First-principles data

Calculations on zinc-blende SiGe (F-43m) (-0.5% biaxial strain in the (001) plane) with DFT-LDA yield a volume of 20 Å³ per atom.